Calculated properties

With DFT-LDA, we obtain for a two-dimensional (2D) nanosheet of CdPSe2S in C2/m (number of layers: 1) a mean electron effective mass of 0.20 m_e.